crystal & space group & system & theory & remark & E$_{form}$ [eV] \\
\hline
monoclinic CsH$_{2}$PO$_{4}$ & P2$_{1}$/m & neutral O vacancy (VO) (site 1 of 3), 32-atom supercell, elemental reference states & MS2 & doubtful: it includes the strain energy of another functional's geometry & 3.00 \\
tetragonal In$_{8}$PAs$_{7}$ & I$\bar{4}$2m & neutral In vacancy (VIn) (next to 3 As and 1 P), 32-atom supercell, elemental reference states & GGA-PBE & doubtful: it includes the strain energy of another functional's geometry & 2.86 \\
rhombohedral In$_{2}$AsSb & R3m & neutral As-on-Sb antisite defect (AsSb) (site 2 of 2), 32-atom supercell, elemental reference states & GGA-PBEsol & - & -0.25 \\
tetragonal Cu$_{2}$NI & I$\bar{4}$m2 & neutral N vacancy (VN), 36-atom supercell, elemental reference states & SevenNet-0 (machine-learned potential) & - & -0.11 \\
rock-salt CaTe & - & neutral Te vacancy (VTe), supercell of 32 atoms, under tellurium-rich conditions & MACE-MPA-0 (machine-learned potential) & - & 3.84 \\
orthorhombic HfZrTi$_{2}$Si$_{8}$ & Amm2 & neutral Si vacancy (VSi) (site 4 of 6), 36-atom supercell, elemental reference states & PET-MAD-S 1.6 (machine-learned potential) & - & 1.61 \\
Ge2STe & Cm & neutral Te interstitial, 36-atom cell, from the pure elements & revTPSS & doubtful: it includes the strain energy of another functional's geometry & 1.45 \\
cubic Cr$_{6}$CdGe & Pm$\bar{3}$ & neutral Ge-on-Cd antisite defect (GeCd), 32-atom supercell, elemental reference states & PET-OMat-S (machine-learned potential) & - & -2.62 \\
rhombohedral alite (Ca$_{3}$SiO$_{5}$) & - & neutral O vacancy (VO) (site 5 of 9), 27-atom supercell, elemental reference states & r2SCAN meta-GGA & - & 6.12 \\
rhombohedral TlBiS$_{2}$ & R$\bar{3}$m & neutral S-on-Bi antisite defect (SBi), 28-atom supercell, elemental reference states & MACE-MPA-0 (machine-learned potential) & - & 2.77 \\
rutile TiO$_{2}$ & - & neutral F interstitial (F$_{i}$), supercell of 24 atoms, under titanium-rich conditions & DFT-LDA & doubtful: it includes the strain energy of another functional's geometry & 0.57 \\
hexagonal Fe$_{7}$Ru & P$\bar{6}$m2 & neutral Fe vacancy (VFe) (site 3 of 3), supercell of 24 atoms, under ruthenium-rich conditions & r2SCAN meta-GGA & doubtful & -1.88 \\